The reaction Ru(tmm)(CO)3 → Ru(tmm)(CO)2* + CO (Ru(tmm)(CO)3 = tricarbonyl(trimethylenemethane)ruthenium) at a full inhibitor layer of pinacolborane (bound by HBpin + H* → BC6H12O2* + H2; 1.7 per nm²), less one molecule per cell, on a-Si$_{3}$N$_{4}$ with 4.3 NH$_{2}$/nm² and 4.3 NH/nm² (1.16 nm² surface unit cell, gas-phase pressure of 10 Pa) was studied in transition-state theory on HSE06-D3(BJ)//r2SCAN+rVV10 (remark: not checked against measurements; its edge-sharing tetrahedra may be unusually reactive; one patch of a glass that a learned potential made; the slab has a lower form; with estimated vibrations), where its Arrhenius activation energy of desorption of the gaseous product (250 °C) equals 0.28 eV and its log10 of the rate constant of desorption of the gaseous product in s⁻¹ (250 °C) equals 11.5.

The reaction WCl4* + H2 → WHCl3* + HCl on TiN(111) with a full O overlayer on the next-layer N sites, a third of it H-terminated, carrying O-WCl$_{4}$* from WCl$_{5}$ + O-H* → O-WCl$_{4}$* + HCl (0.93 nm² surface unit cell, gas-phase pressure of 10 Pa) was studied in transition-state theory on r2SCAN+rVV10 (remark: not checked against measurements; the precursor's own reaction is doubtful), where its Arrhenius activation energy of desorption of the gaseous product (250 °C) equals 0.28 eV, its log10 of the prefactor of desorption of the gaseous product in s⁻¹ (250 °C) equals 15.2 and its log10 of the rate constant of desorption of the gaseous product in s⁻¹ (250 °C) equals 12.5.

The reaction Mo(CO)6 → Mo(CO)5* + CO on amorphous HfO2 with 6.7 F per nm² (1.19 nm² cell, gas at 10 Pa) was studied in transition-state theory on HSE06-D3(BJ)//r2SCAN+rVV10 (remark: not checked against measurements; one patch of a glass that a learned potential made; the slab has a lower form), where its Arrhenius activation energy of desorption of the gaseous product (250 °C) equals 0.27 eV and its log10 of the rate constant of desorption of the gaseous product in s⁻¹ (250 °C) equals 12.8.

The reaction O-H* + Ru(EtCp)2 → O-Ru(EtCp)* + EtCpH (Ru(EtCp)2 = bis(ethylcyclopentadienyl)ruthenium) at a full inhibitor layer of (dimethylamino)trimethylsilane (bound by SiMe3(NMe2) + H* → SiC3H9* + C2H7N; 2.7 per nm²), less one molecule per cell, on amorphous MoO3 with 4.1 OH per nm² (a model of molybdenum's native oxide) (1.46 nm² cell, gas at 10 Pa) was studied in transition-state theory on optB88-vdW//r2SCAN+rVV10 (remark: not checked against measurements; one patch of a glass that a learned potential made; with estimated vibrations), where its Arrhenius activation energy of desorption of the gaseous product (250 °C) equals 1.47 eV and its log10 of the rate constant of desorption of the gaseous product in s⁻¹ (250 °C) equals 4.5.

Within transition-state theory on r2SCAN+rVV10, the reaction O-H* + Ta(NtBu)(NMe2)3 → O-Ta(NtBu)(NMe2)2* + HNMe2 (Ta(NtBu)(NMe2)3 = (tert-butylimido)tris(dimethylamido)tantalum) at a full inhibitor layer of (dimethylamino)trimethylsilane (bound by SiMe3(NMe2) + H* → SiC3H9* + C2H7N; 2.8 per nm²), less one molecule per cell, on amorphous SiO$_{2}$ with 4.1 OH/nm² (1.45 nm² surface unit cell, gas-phase pressure of 10 Pa) (remark: not checked against measurements; one patch of a glass that a learned potential made; the slab has a lower form; with estimated vibrations) is found to have a Arrhenius activation energy of desorption of the gaseous product (250 °C) of 0.63 eV, a log10 of the prefactor of desorption of the gaseous product in s⁻¹ (250 °C) of 18.3 and a log10 of the rate constant of desorption of the gaseous product in s⁻¹ (250 °C) of 12.2.

The reaction Ge-H* + MoF6 → Ge-F* + MoHF5 on Ge(100)-(2×1), with one H on each dimer atom (1.28 nm² cell, gas at 10 Pa) was studied in transition-state theory on optB88-vdW//r2SCAN+rVV10 (remark: not checked against measurements), where its Arrhenius activation energy of desorption of the gaseous product (250 °C) equals 0.70 eV and its log10 of the rate constant of desorption of the gaseous product in s⁻¹ (250 °C) equals 10.6.

The reaction MoOCl3* + H2 → MoHOCl2* + HCl on amorphous Ta2O5 with 4.7 OH per nm², carrying the product of O-H* + MoOCl4 → O-MoOCl3* + HCl (1.27 nm² cell, gas at 10 Pa) was studied in transition-state theory on r2SCAN+rVV10 (remark: not checked against measurements; one patch of a glass that a learned potential made; the precursor's own reaction is doubtful; the slab has a lower form), where its Arrhenius activation energy of desorption of the gaseous product (250 °C) equals 0.38 eV, its log10 of the prefactor of desorption of the gaseous product in s⁻¹ (250 °C) equals 14.8 and its log10 of the rate constant of desorption of the gaseous product in s⁻¹ (250 °C) equals 11.2.

The reaction O-H* + Zr(NMe2)4 → O-Zr(NMe2)3* + HNMe2 (Zr(NMe2)4 = tetrakis(dimethylamido)zirconium) on amorphous RuO$_{2}$ film on Ru(0001) bearing 3.8 OH/nm² (model of the native oxide on Ru) (1.57 nm² surface unit cell, gas-phase pressure of 10 Pa) was studied in transition-state theory on rev-vdW-DF2//r2SCAN+rVV10 (remark: not checked against measurements; its electronic state is in doubt; one patch of a glass that a learned potential made), where its Arrhenius activation energy of desorption of the gaseous product (250 °C) equals 1.12 eV and its log10 of the rate constant of desorption of the gaseous product in s⁻¹ (250 °C) equals 7.1.